{"formula": "tetragonal tungsten disilicide (WSi2)", "sg": "I4/mmm", "case": "interstitial H, most stable site, H next to 2 Si and 2 W", "xc": "DFT-r2SCAN", "shortest H-Si distance [Å]": 1.80, "shortest H-W distance [Å]": 1.85, "distance of H from the nearest ideal Si site [Å]": 1.65}